Simulation summary

monoclinic NpTl2Li2Te4 in C2/m, no. 12
functional: r²SCAN+rVV10 shifted to the HSE06 gap
zero-frequency electronic refractive index: 3.05
ion-clamped dielectric constant: 9.30
index of refraction at 589 nm: 3.06
birefringence in the long-wavelength limit: 0.136
Δn at 589 nm: 0.269
lowest photon energy with direct absorption coefficient α_dir ≥ 1 μm⁻¹: 1.51 eV

tetragonal NpFr2O4 in I4/mmm, no. 139
functional: r²SCAN shifted to the HSE06 gap
zero-frequency electronic refractive index: 1.97
ion-clamped dielectric constant: 3.88
index of refraction at 589 nm: 2.03
birefringence in the long-wavelength limit: 0.000
Δn at 589 nm: 0.028
Abbe number: 23